| Compound | Space group | Theory | Calculated energy band gap [eV] |
|---|---|---|---|
| CsRb2Ag3BiSb | R3m | DFT-HSE06 | 1.73 |
| K₄IBrCl₂F₄ | Amm2, no. 38 | HSE12s | 3.49 |